monoclinic ordered Ta₀.₂₅Nb₀.₇₅NO in Cm was studied in AM05 (remark: doubtful: it includes the strain energy of another functional's geometry), where its energy of mixing from TaNO and NbNO in the C2/m structure equals 6.797 meV/atom. α-cristobalite SiO₂ in P4₁2₁2 was studied in DD-r2SCANH, where its calculated band gap equals 10.50 eV. In the lab, SiO2 (amorphous) shows a band gap of 8.9 eV (approximate). Within PET-OMat-S (machine-learned potential), tetragonal SrLa₂Ga₃ in P4/mmm is found to have a volume of 27.9 Å³ per atom. tetragonal ScZr₂HgN in P4/mmm was studied in r²SCAN, where its calculated band gap equals 0.00 eV. tetragonal ordered CdSn₀.₅Ge₀.₅P₂ in I-4 ((100)-plane biaxial strain: +2.4%) was studied in HSE, where its calculated band gap equals 1.20 eV. monoclinic MgZn₅Se₆ in Cm was studied in GGA-PBEsol, where its volume equals 23.0 Å³ per atom. tetragonal ordered Zn₀.₅Cd₀.₂₅Hg₀.₂₅S in P-42m was studied in r²SCAN, where its mean electron mass equals 0.14 electron masses. cubic ordered Hf₀.₂₅Zr₀.₇₅RuSb in P-43m was studied in r²SCAN, where its density of states within about 0.4 eV of the Fermi level equals 1.047 states/eV per atom, its highest zone-centre vibration of the computed cell equals 206.1 cm⁻¹ and its energy of mixing from HfRuSb and ZrRuSb in the F-43m structure equals -0.211 meV/atom.